| Compound | System | Functional | Remark | Result |
|---|---|---|---|---|
| clean W(110) | reaction Si2Cl6 → Si(SiCl3)Cl2* + Cl* at a full inhibitor layer of butanethiol (bound by BuSH → C4H9S* + ½ H2; 6.1 per nm²), less one molecule per cell,, 1.48 nm² cell, gas at 10 Pa | transition-state theory on r2SCAN+rVV10 | not checked against measurements; from a constrained structure, not a true saddle; other bonds change too; the reference layer relaxed to a lower form; the top may be a constrained point on the way into the layer; with estimated vibrations | common logarithm of the rate coefficient for the reverse process (per second) at 400 °C 5.3 |
| amorphous Al2O3 surface with an OH density of 7.2 nm⁻² | reaction O-H* + MoCl5 → O-MoCl4* + HCl at a full inhibitor layer of acetylacetone (enol) (bound by Hacac + OH* → C5H7O2* + H2O; 3.6 per nm²), less one molecule per cell,, 1.11 nm² cell, gas at 10 Pa | transition-state theory on optB88-vdW//r2SCAN+rVV10 | not checked against measurements; a product has no bond to the surface, and might desorb; a surface atom is drawn up, over an unknown barrier; from a constrained structure, not a true saddle; one patch of a glass that a learned potential made; the slab has a lower form; the top may be a constrained point on the way into the layer; with estimated vibrations | common logarithm of the rate coefficient for the reverse process (per second) at 400 °C 2.7 |
| clean Mo(110) | reaction C6H13S* → C6H13* + S* at a full inhibitor layer of hexanethiol (bound by HexSH → C6H13S* + ½ H2; 5.9 per nm²), 1.54 nm² cell | transition-state theory on r2SCAN+rVV10 | this method missed its lab check on layers' densities and losses; the products may lie far above their lowest places; with estimated vibrations | common logarithm of the rate coefficient for the reverse process (per second) at 250 °C 7.6 |
| monoclinic HfO2(001) (aminated, bridging NH2: 3.8 nm⁻², bridging OH: 3.8 nm⁻²) | reaction N-H* + RuO4 → N-RuO3(OH)* (with one of the surface's N pulled off it and onto the Ru in the product's settled form), 1.06 nm² cell, gas at 10 Pa | transition-state theory on optB88-vdW//r2SCAN+rVV10 | r2SCAN+rVV10 missed its lab check on sticking probabilities; the slab has a lower form | common logarithm of the rate coefficient for the reverse process (per second) at 250 °C -1.2 |
| bare NiAl(110) slab | reaction Ru(dmbd)(CO)3 → Ru(dmbd)(CO)2* + CO* (Ru(dmbd)(CO)3 = tricarbonyl(2,3-dimethylbutadiene)ruthenium), 0.92 nm² cell, gas at 10 Pa | transition-state theory on optB88-vdW//r2SCAN+rVV10 | r2SCAN+rVV10 missed its lab check on sticking probabilities; a higher saddle may lie on the way | common logarithm of the rate coefficient for the reverse process (per second) at 250 °C 5.3 |
| bare Rh(111) | reaction RuO4 → RuO3* + O*, 0.99 nm² cell, gas at 10 Pa | transition-state theory on optB88-vdW//r2SCAN+rVV10 | r2SCAN+rVV10 missed its lab check on sticking probabilities; a higher saddle may lie on the way; a lower path may exist; its electronic state is in doubt; r2SCAN+rVV10's magnetism here may be an artefact | common logarithm of the rate coefficient for the reverse process (per second) at 250 °C 4.8; log10 of the reaction probability per impingement at T = 250 °C 0.0 |
| bare TiN(100) slab | reaction MoCl5 → MoCl4* + Cl* at a full inhibitor layer of butanoic acid (bound by nPrCOOH → C4H7O2* + ½ H2; 5.6 per nm²), 1.78 nm² cell, gas at 10 Pa | transition-state theory on rev-vdW-DF2//r2SCAN+rVV10 | not checked against measurements; a product has no bond to the surface, and might desorb; an unconfirmed saddle; each molecule is taken to wait as the bound ion; with estimated vibrations | common logarithm of the rate coefficient for the reverse process (per second) at 400 °C 10.5 |
| O-Ru(cymene)(chd·H)*-decorated amorphous SiO2 (4.1 OH per nm²), made by O-H* + Ru(cymene)(chd) → O-Ru(cymene)(chd·H)* | reaction Ru(cymene)(chd·H)* + H2 → Ru(chd·H)(H2)* + cymene (with further changes of bonds), 1.45 nm² cell, gas at 10 Pa | transition-state theory on optB88-vdW//r2SCAN+rVV10 | not checked against measurements; a lower path may exist; one patch of a glass that a learned potential made; other bonds change too; the precursor's own reaction is doubtful; the saddle covers only part of the step; the slab has a lower form; with estimated vibrations | common logarithm of the rate coefficient for the reverse process (per second) at 250 °C 8.0 |
| clean Cu(111) | reaction Ru(tmm)(CO)3 → Ru(tmm)(CO)2* + CO* (Ru(tmm)(CO)3 = tricarbonyl(trimethylenemethane)ruthenium) at a full inhibitor layer of acetylacetone (enol) (bound by Hacac → C5H7O2* + ½ H2; 2.7 per nm²), less one molecule per cell,, 1.48 nm² cell, gas at 10 Pa | transition-state theory on r2SCAN+rVV10 | not checked against measurements; an unconfirmed saddle; the inhibitors move aside, over an unknown barrier; with estimated vibrations | common logarithm of the rate coefficient for the reverse process (per second) at 250 °C 3.8 |
| clean Ru(0001) | reaction Ru(cymene)(chd) → C16H21Ru* + H* (by C-H scission; Ru(cymene)(chd) = (1,3-cyclohexadiene)(p-cymene)ruthenium) at a full inhibitor layer of bis(dimethylamino)dimethylsilane (bound by SiMe2(NMe2)2 → SiC6H17N2* + ½ H2; 1.9 per nm²), less one molecule per cell,, 1.57 nm² cell, gas at 10 Pa | transition-state theory on rev-vdW-DF2//r2SCAN+rVV10 | not checked against measurements; a spectator ligand has slipped on or left its metal; from a constrained structure, not a true saddle; the top may be a constrained point on the way into the layer; with estimated vibrations | common logarithm of the rate coefficient for the reverse process (per second) at 250 °C 1.0 |
| GaN(0001) with 3/4 ML OH and 1/4 ML H2O on the top-layer Ga atoms | reaction O-H* + MoO2Cl2 → O-MoO2Cl* + HCl, 1.05 nm² cell, gas at 10 Pa | transition-state theory on HSE06-D3(BJ)//r2SCAN+rVV10 | r2SCAN+rVV10 missed its lab check on sticking probabilities; a lower path may exist; other bonds change too; the polar slab has an unscreened field; the slab has a lower form | common logarithm of the rate coefficient for the reverse process (per second) at 250 °C 10.1; log10 of the reaction probability per impingement at T = 250 °C -1.2 |
| clean C54-TiSi2(001) surface | reaction Ru(acac)3 → C15H20O6Ru* + H* (by C-H scission; Ru(acac)3 = tris(acetylacetonato)ruthenium), 1.57 nm² cell, gas at 10 Pa | transition-state theory on optB88-vdW//r2SCAN+rVV10 | r2SCAN+rVV10 missed its lab check on sticking probabilities; crowded by its periodic images; other bonds change too; the slab has a lower form | common logarithm of the rate coefficient for the reverse process (per second) at 250 °C 11.9; log10 of the reaction probability per impingement at T = 250 °C 0.0 |
| clean Pt(111) | reaction MoCl5 → MoCl4* + Cl* at a full inhibitor layer of butanal (bound by butanal → C4H7O* + ½ H2; 5.4 per nm²), 1.67 nm² cell, gas at 10 Pa | transition-state theory on rev-vdW-DF2//r2SCAN+rVV10 | not checked against measurements; a product has no bond to the surface, and might desorb; the inhibitors move aside, over an unknown barrier; the reference layer relaxed to a lower form; with estimated vibrations | common logarithm of the rate coefficient for the reverse process (per second) at 400 °C 4.2 |
| clean Co(0001) | reaction CoCp(CO)2 → Co(C5H5)(CO)* + CO* (CoCp(CO)2 = dicarbonyl(cyclopentadienyl)cobalt) at a full inhibitor layer of acetylacetone (enol) (bound by Hacac → C5H7O2* + ½ H2; 2.7 per nm²), less one molecule per cell,, 1.47 nm² cell, gas at 10 Pa | transition-state theory on r2SCAN+rVV10 | not checked against measurements; a structure isn't fully relaxed; from a constrained structure, not a true saddle; with estimated vibrations | common logarithm of the rate coefficient for the reverse process (per second) at 250 °C 9.0 |
| amorphous MoO3 with 4.1 OH per nm² (a model of molybdenum's native oxide), carrying the product of O-H* + Mo(NMe2)4 → O-Mo(NMe2)3* + HNMe2 | reaction Mo(NMe2)3* + H2 → MoH(NMe2)2* + HNMe2, 1.46 nm² cell, gas at 10 Pa | transition-state theory on HSE06-D3(BJ)//r2SCAN+rVV10 | not checked against measurements; a spin crossing wasn't calculated; its electronic state is in doubt; one patch of a glass that a learned potential made; the precursor's own reaction is doubtful | common logarithm of the rate coefficient for the reverse process (per second) at 250 °C 4.2; log10 of the reaction probability per impingement at T = 250 °C -10.8 |
| disordered RuO2 layer on Ru(0001), with 3.8 OH per nm² (a model of ruthenium's native oxide) | reaction MoCl5 → MoCl4* + Cl* at a full inhibitor layer of aniline (bound by aniline + OH* → C6H6N* + H2O; 3.8 per nm²), less one molecule per cell,, 1.57 nm² cell, gas at 10 Pa | transition-state theory on r2SCAN+rVV10 | not checked against measurements; from a constrained structure, not a true saddle; its electronic state is in doubt; one patch of a glass that a learned potential made; with estimated vibrations | common logarithm of the rate coefficient for the reverse process (per second) at 400 °C 7.9; log10 of forward reaction events per site per second at 400 °C, disregarding the reverse reaction 4.1 |
| OH-terminated wurtzite ZnO(0001) with a bridging hydroxyl density of 5.6 nm⁻² | reaction HfCl4 → HfCl3* + Cl* at a full inhibitor layer of aniline (bound by aniline + OH* → C6H6N* + H2O; 4.9 per nm²), less one molecule per cell,, 1.44 nm² cell, gas at 10 Pa | transition-state theory on HSE06-D3(BJ)//r2SCAN+rVV10 | not checked against measurements; a product has no bond to the surface, and might desorb; a surface atom is drawn up, over an unknown barrier; from a constrained structure, not a true saddle; other bonds change too; the polar slab has an unscreened field; the top may be a constrained point on the way into the layer; with estimated vibrations | common logarithm of the rate coefficient for the reverse process (per second) at 250 °C -5.5 |
| β-Si3N4(0001) (surface groups per nm²: 6.0 Si-H, 6.0 NH) | reaction Si-H* + MoF6 → Si-F* + MoHF5, 1.50 nm² cell, gas at 10 Pa | transition-state theory on optB88-vdW//r2SCAN+rVV10 | r2SCAN+rVV10 missed its lab check on sticking probabilities | common logarithm of the rate coefficient for the reverse process (per second) at 250 °C 2.5; log10 of the reaction probability per impingement at T = 250 °C -8.4 |
| OH-covered wurtzite CoO(0001) (5.7 bridging OH/nm²) as a model for the native oxide on Co | reaction C3H9OSi* + H2 → C3H10OSi + H* at a full inhibitor layer of (dimethylamino)trimethylsilane (bound by SiMe3(NMe2) + H* → SiC3H9* + C2H7N; 2.8 per nm²), 1.40 nm² cell, gas at 10 Pa | transition-state theory on rev-vdW-DF2//r2SCAN+rVV10 | r2SCAN+rVV10 missed its lab check on layers' densities and losses; this method nearly closes the oxide's gap | common logarithm of the rate coefficient for the reverse process (per second) at 250 °C 11.8; Arrhenius activation energy for desorption of the gaseous product at 250 °C 0.78 eV; base-10 logarithm of the product desorption rate constant in s⁻¹ at 250 °C 10.6; log10 of the reaction probability per impingement at T = 250 °C -9.0 |
| hydroxylated monoclinic ZrO2(-111) facet bearing 4.5 bridging OH groups per square nanometer | reaction O-H* + HfCp2Cl2 → O-Hf(C5H5)Cl2* + CpH (HfCp2Cl2 = dichlorobis(cyclopentadienyl)hafnium), 1.33 nm² cell, gas at 10 Pa | transition-state theory on ωB97M-V//r2SCAN+rVV10 | r2SCAN+rVV10 missed its lab check on sticking probabilities; a higher saddle may lie on the way; a lower path may exist; other bonds change too | common logarithm of the rate coefficient for the reverse process (per second) at 250 °C 7.8; log10 of the reaction probability per impingement at T = 250 °C -0.8 |
| θ-TaN(0001) terminated by a full layer of NH at the next N sites | reaction Mo(CO)6 → Mo(CO)5* + CO, 0.89 nm² cell, gas at 10 Pa | transition-state theory on optB88-vdW//r2SCAN+rVV10 | r2SCAN+rVV10 missed its lab check on sticking probabilities; a product has no bond to the surface, and might desorb; a structure isn't fully relaxed; its electronic state is in doubt | common logarithm of the rate coefficient for the reverse process (per second) at 250 °C 8.1 |